Computed values

crystal, symmetry, system, method, cell volume per atom [A^3/atom]
rhombohedral SrIn2SnO6, "R-3, no. 148", +0.5% isotropic strain within the (0001) plane, PBEsol, 15.7